GeSiO4 (space group F-43m); B3LYP; calculated energy band gap 6.51 eV
O6 Pb2 Sn1 Ti1 (space group P4/mmm); DFT-LDA; heat of formation -2.26 eV/atom